TiPdSi2 [P21/m]
functional: GGA-PBE
minimum distance between any two atoms: 2.336 angstrom